## MgAl₆SiAs₈ [P4̄2₁m]
r2SCAN meta-GGA results
enthalpy of formation: -0.6 eV per atom

## MoSiO₅ [P2/c]
r2SCAN+U+rVV10 results
enthalpy of formation: -2.3 eV per atom

## Ba₄PdPt₃Si₄ [R3]
DFT (PBEsol) results
enthalpy of formation: -0.9 eV per atom

## Ba₂Sr₂Ga₂TiTeO₁₂ [R3̄m]
r2SCAN meta-GGA results
enthalpy of formation: -2.6 eV per atom

## Bi₃HfTiTa₁₁O₃₆ [P1]
r2SCANh results
enthalpy of formation: -2.9 eV per atom

## BaLaPd₂ [Pbcm]
r2SCAN meta-GGA results
enthalpy of formation: -0.7 eV per atom

## ZnWN₂ [P6₃/mmc]
r2SCANh results
enthalpy of formation: -0.4 eV per atom

## Sr₄HfTi₂O₁₀ [P2₁]
HSE06 hybrid DFT results
enthalpy of formation: -3.3 eV per atom

## Li₆LuN₃ [R3̄m]
HSE06 hybrid DFT results
enthalpy of formation: -0.6 eV per atom

## MoTe2O7 [P21/c]
r2SCAN meta-GGA results
enthalpy of formation: -1.4 eV per atom

## SrSc₇In₇SnF₄₈ [P1]
r2SCAN0 results
enthalpy of formation: -3.6 eV per atom

## MgB₂N₂ [R3̄m]
r2SCAN+rVV10 results
enthalpy of formation: -0.8 eV per atom

## Zr₃Te₄ [P3̄m1]
r2SCAN+rVV10 results
enthalpy of formation: -1.0 eV per atom

## Nb2FeNiSi2 [Pmc21]
r2SCAN meta-GGA results
enthalpy of formation: -0.7 eV per atom

## Mg13Cd7Zn14GeSe35 [P1]
HSEsol results
enthalpy of formation: -1.0 eV per atom

## HfZn [Pm3̄m]
DFT (PBEsol) results
enthalpy of formation: -0.2 eV per atom

## SnSi₉ [C2/m]
r2SCAN meta-GGA results
enthalpy of formation: 0.1 eV per atom

## MgMnAuTe₆ [Pca2₁]
r2SCAN meta-GGA results
enthalpy of formation: -0.3 eV per atom

## NiAs-type MgSe
r2SCAN meta-GGA results
enthalpy of formation: -1.2 eV per atom
measured: MgSe (rocksalt, Fm-3m): formation enthalpy = -272.3 kJ/mol (298 K)

## Mg₂As₂O₇ [P2₁/c]
r2SCAN meta-GGA results
enthalpy of formation: -2.0 eV per atom

## Ac₃Se₄ [I4̄3d]
r2SCAN meta-GGA results
enthalpy of formation: -2.3 eV per atom

## Na6Ti14N21 [P-3]
r2SCAN meta-GGA results
enthalpy of formation: -1.5 eV per atom

## ScTi3N4 [Cmmm]
r2SCAN meta-GGA results
enthalpy of formation: -2.0 eV per atom

## CoNi₂ [P6₃/mmc]
r2SCAN meta-GGA results
enthalpy of formation: 0.0 eV per atom

## Rb2Si10O21 [P-1]
r2SCAN+rVV10 results
enthalpy of formation: -2.9 eV per atom

## Nb₃Ir [P4/mmm]
r2SCAN meta-GGA results
enthalpy of formation: -0.3 eV per atom

## CsBO₂ [R3̄c]
r2SCAN meta-GGA results
enthalpy of formation: -2.4 eV per atom
measured: formation enthalpy = -972 kJ/mol, or -2.519 eV/atom (298 K)

## Ge3AsTe4 [R-3m]
r2SCAN+D4 results
enthalpy of formation: 0.0 eV per atom

## Ca₂BiNbO₆ [R3]
r2SCAN meta-GGA results
enthalpy of formation: -2.7 eV per atom

## Mg₃Ag₅ [Cmmm]
DFT-LDA results
enthalpy of formation: -0.2 eV per atom

## Ti₄V₄Re₂O₂₅ [P1̄]
r2SCAN+rVV10 results
enthalpy of formation: -2.5 eV per atom

## LiAl₂SiB₃O₁₀ [P1̄], NSP calculation
r2SCAN meta-GGA results
enthalpy of formation: -2.8 eV per atom